Simulation summary

an orthorhombic SrPtAuAl5(100) slab (#44) (thickness t = 10.3 Å) was studied in vdW-DF2 (remark: doubtful: it includes the strain energy of another functional's geometry), where its surface energy equals 0.87 J/m². Within BLYP, a cubic Cs2CrF6(110) slab (#225) (thickness t = 6.3 Å) is found to have an electron affinity of 5.22 eV. tetragonal Mo2IrNiGe2 (#115) was studied in DFT (PBEsol), where its formation energy equals -0.09 eV per atom. The (100) surface of Hf2CuGe (P21/m) (9.9 Å film) was studied in HSE06 hybrid DFT, where its work function equals 3.42 eV.